DFT results

crystal & symmetry & case & theory & remark & result \\
\hline
Al₃BN₄ & P4̄3m, no. 215 & - & DFT-PBE & - & computed band gap 3.4 eV \\
Mg₂Hg₂BeTe₅ & R3m, no. 160 & - & PET-OMAD-S (machine-learned potential) & - & lowest optical phonon at the zone centre (negative if imaginary) 14.55 cm⁻¹ \\
ZrTiGe2 & Cmmm & - & DFT-PBEsol & - & density of states within about 0.2 eV of the Fermi level 0.494 states/eV per atom; mean Fermi velocity 3.374 10⁵ m/s \\
HfTaNbC3 & P3m1 & -1% uniaxial strain along [0001] & DFT-PBE & - & volume 12 Å³ per atom \\
Mg2SSe & P3m1 & at 2 GPa & HSE06@PBE & - & computed smallest direct gap 3.847 eV \\
NiFeMn₂ & P4/mmm, no. 123 & (100) in-plane biaxial strain of +1% & DFT-PBEsol & doubtful & volume 10 Å³ per atom \\
Ni₃Co₂Fe₅ & P2/m, no. 10 & under uniaxial strain of +1% in the [010] direction & DFT-PBEsol & - & density of states within about 0.2 eV of the Fermi level 0.961 states/eV per atom; spin polarisation near the Fermi level -45.48 %; largest spin moment on one atom 2.544 μB; energy relative to the unstrained cell 0.380 meV/atom; uniaxial stress, positive in tension 1.631 GPa \\
Hg2Zn2STe3 & Pm & - & DFT-PBEsol & - & volume 29 Å³ per atom \\